When MgZr6In in No. 200 is calculated with DFT-r2SCAN, the real part of the dielectric function at 633 nm is -9.9 and the optical dielectric constant (imaginary part, 633 nm) is 21.

We ran DFT-r2SCAN on Sc2CoAu in No. 123 and found that its real part of the dielectric function at 633 nm is 2.2 and its optical dielectric constant (imaginary part, 633 nm) is 12.

When Co4RhIr in No. 216 is calculated with DFT-r2SCAN, the real part of the dielectric function at 633 nm is -12 and the optical dielectric constant (imaginary part, 633 nm) is 23.

We ran DFT-r2SCAN on Sc2NiPdC in No. 123 and found that its real part of the dielectric function at 633 nm is -1.0 and its optical dielectric constant (imaginary part, 633 nm) is 15.

We ran DFT-r2SCAN on BaY4S6 in Cmcm and found that its real part of the dielectric function at 633 nm is 1.7 and its optical dielectric constant (imaginary part, 633 nm) is 2.4.

We ran DFT-r2SCAN on CaMg6Si2 in No. 123 and found that its real part of the dielectric function at 633 nm is -8.9 and its optical dielectric constant (imaginary part, 633 nm) is 32.

We ran DFT-r2SCAN on Ba2Mg3Al in R-3m and found that its real part of the dielectric function at 633 nm is -6.8 and its optical dielectric constant (imaginary part, 633 nm) is 15.

When YAuIn5 in No. 123 is calculated with DFT-r2SCAN, the real part of the dielectric function at 633 nm is -14 and the optical dielectric constant (imaginary part, 633 nm) is 27.

When NiPt3 in No. 44 is calculated with DFT-r2SCAN, the real part of the dielectric function at 633 nm is -16 and the optical dielectric constant (imaginary part, 633 nm) is 22.

We ran DFT-r2SCAN on Sc5MgPd6 in Immm and found that its real part of the dielectric function at 633 nm is -4.6 and its optical dielectric constant (imaginary part, 633 nm) is 5.0.

When Ca5ScZn6 in No. 65 is calculated with DFT-r2SCAN, the real part of the dielectric function at 633 nm is -3.4 and the optical dielectric constant (imaginary part, 633 nm) is 9.3.

We ran DFT-r2SCAN on beta1-NiZn in P4/mmm and found that its real part of the dielectric function at 633 nm is -7.1 and its optical dielectric constant (imaginary part, 633 nm) is 14.

We ran DFT-r2SCAN on ScCuAu4Zn2 in No. 166 and found that its real part of the dielectric function at 633 nm is -11 and its optical dielectric constant (imaginary part, 633 nm) is 15.

We ran DFT-r2SCAN on triiron silicide in No. 71 and found that its real part of the dielectric function at 633 nm is -2.5 and its optical dielectric constant (imaginary part, 633 nm) is 20.

When Zr2InN in No. 194 is calculated with DFT-r2SCAN, the real part of the dielectric function at 633 nm is 5.3 and the optical dielectric constant (imaginary part, 633 nm) is 23.

We ran DFT-r2SCAN on Fe2VGe in Fm-3m and found that its real part of the dielectric function at 633 nm is 12 and its optical dielectric constant (imaginary part, 633 nm) is 26.